compound	case	functional	remark	adsorption-induced vacuum level shift ΔE_vac (relative to the surface without adsorbate) [eV]
α-cristobalite SiO2(101) with 4.9 NH2 per nm²	adsorbed product of the step N-H* + Sn(NMe2)4 → N-Sn(NMe2)3* + HNMe2, coverage 0.61 per nm²	r²SCAN on r²SCAN+rVV10 geometries	one of several forms of this termination; the surface is metastable, as it has a lower form; the product may have lower forms	0.31